Boltzmann transport at a constant relaxation time (r2SCAN's bands fitted to HSE06's, with spin-orbit coupling) gives trigonal Y2SiCl2 [P-3m1] (temperature: 300, bands: hse06, doping: 20) a thermopower at 300 K for electron doping of 10²⁰ cm⁻³ within the constant scattering time approximation of -126 μV/K, a conductivity effective mass at an electron concentration of 10²⁰ cm⁻³ and 300 K of 0.31 mₑ, an n-type Nv*K* at 300 K and a carrier density of 10²⁰ cm⁻³ of 6.1, a doping-optimized n-type power factor at 300 K for a 10 fs scattering time of 14.5 μW/(cm K²), an n-type PF_max (best axis, 300 K, τ = 10 fs) of 20.3 μW/(cm K²) and a ratio of the maximum n-type power factor along the best axis to the worst-axis power factor at the same carrier concentration and 300 K of 6.9.